At the r²SCAN on r²SCAN+rVV10 geometries level, intact adsorbed acetic acid on pristine monoclinic HfO2(001) (coverage 0.95 per nm²) (remark: the surface is metastable, as it has a lower form; at best metastable, as a reacted form is lower; a bond of the surface opens) shows a vacuum level with the adsorbate relative to that of the adsorbate-free surface of -0.29 eV. According to r²SCAN on r²SCAN+rVV10 geometries, reacted SiMe3(OH) (split into C3H9Si (on Si) and OH (on Si)) on bare Si(100) p(2×2) surface with tilted dimers (coverage 0.85 per nm²) (remark: other products may be lower) has a vacuum level with the adsorbate relative to that of the adsorbate-free surface of -0.50 eV. At the r²SCAN on r²SCAN+rVV10 geometries level, intact adsorbed dicobalt hexacarbonyl tert-butylacetylene on a-SiO2 functionalized with OH at 4.1 groups/nm² (coverage 0.69 per nm²) (remark: one small patch, and a learned potential made the glass; the surface is metastable, as it has a lower form) shows a vacuum level with the adsorbate relative to that of the adsorbate-free surface of 0.21 eV. According to r²SCAN on r²SCAN+rVV10 geometries, the adsorbed product of the step O-H* + B2H6 → O-B2H5* + H2 on hydroxylated α-Al2O3(0001), with 15.3 bridging OH per nm² (coverage 0.73 per nm²) (remark: the product may have lower forms) has a vacuum level with the adsorbate relative to that of the adsorbate-free surface of 0.46 eV.